{"compound": "NpNa₅O₆", "space_group": "#12", "system": "ε_biax = +2.25% in the (100) plane", "method": "HSE06 hybrid DFT", "calculated band gap [eV]": 3.28}
{"compound": "Ga₂MgSe₃Te", "space_group": "#5", "method": "DFT (PBEsol)", "ΔEf [eV/atom]": -0.66}
{"compound": "Au₈WNb", "space_group": "#83", "method": "TM", "reflectance at 589 nm [%]": 51.48, "real part of the complex refractive index at 589 nm": 3.705, "k (589 nm)": 2.900, "real part of the complex refractive index at 193 nm": 1.304, "k (193 nm)": 2.098}
{"compound": "NiCrGe", "space_group": "#194", "method": "PBEsol+SOC", "remark": "not the ground state", "average DOS within approximately ±0.2 eV of the Fermi level [states/eV per atom]": 0.781, "largest local magnetic moment (spin contribution) [μB]": 1.730, "largest single-atom μ_orb (magnitude) [μB]": 0.014}
{"compound": "Hf₅Se₄", "space_group": "#87", "method": "r2SCAN meta-GGA", "calculated density [g cm⁻³]": 10.57, "mean nearest-neighbour (NN) spacing [Å]": 2.749, "lattice parameter along the a axis [Å]": 10.40, "cell length c [Å]": 3.509, "mean radius of the first coordination shell around the hafnium site [Å]": 2.876}
{"compound": "YBa₂SrTe₄", "space_group": "#10", "method": "r2SCAN+SOC", "ΔEf [eV/atom]": -1.92}
{"compound": "Sn₂Rb₂O₃", "space_group": "#166", "method": "PBE0@PBE", "calculated direct band gap [eV]": 2.341}
{"compound": "Fe₂SrO₆", "space_group": "#193", "method": "DFT (PBEsol)", "remark": "not the ground state", "incompressibility [GPa]": 113}
{"compound": "C4H4O2", "space_group": "P-1", "system": "at 2 GPa", "method": "rVV10", "lowest zone-center optical phonon frequency (negative if imaginary) [cm-1]": 87.98}
{"compound": "Au₂Pt₉Mn", "space_group": "#123", "method": "DFT-LDA", "average DOS within approximately ±0.4 eV of the Fermi level [states/eV per atom]": 1.006, "DOS spin polarization near EF [%]": 11.32, "largest local magnetic moment (spin contribution) [μB]": 3.385}
{"compound": "MoTiNbS₆", "space_group": "#156", "method": "r2SCAN+D3(BJ)", "calculated density [g cm⁻³]": 4.241, "mean nearest-neighbour (NN) spacing [Å]": 2.433, "lattice parameter along the a axis [Å]": 3.276, "cell length c [Å]": 18.08, "average of the 6 shortest interatomic distances from the Nb site [Å]": 2.459}
{"compound": "GdSbSO₂", "space_group": "#8", "method": "r2SCAN meta-GGA", "remark": "doubtful: it includes the strain energy of another functional's geometry", "ΔEf [eV/atom]": -1.98}
{"compound": "MgLiAsO₄", "space_group": "#82", "method": "DFT (PBEsol)", "second-order elastic constant C33 [GPa]": 61.04, "second-order elastic constant C44 [GPa]": 30.86, "νH": 0.329, "longitudinal acoustic velocity (polycrystalline average) [km s⁻¹]": 5.124, "polycrystalline shear wave velocity [km s⁻¹]": 2.588, "ΘD (elastic) [K]": 365.8}
{"compound": "YMg₄Sr₃", "space_group": "#123", "method": "WC", "remark": "without LO-TO splitting", "highest Γ-point phonon frequency [cm-1]": 203}
{"compound": "Sn₄Au₃CuLa₂", "space_group": "#115", "method": "DFT (PBEsol)", "ΔEf [eV/atom]": -0.62}
{"compound": "CuSc₂GeO₅", "space_group": "#156", "method": "DFT-LDA", "average DOS within approximately ±0.2 eV of the Fermi level [states/eV per atom]": 0.480, "DOS spin polarization near EF [%]": -2.84, "largest local magnetic moment (spin contribution) [μB]": 0.101}